First-principles data

Crystal  Symmetry  Method  Remark  Energy relative to the P212121 structure [meV/atom]
fluorite-type silica  Fm-3m  WC  doubtful: it includes the strain energy of another functional's geometry  878.2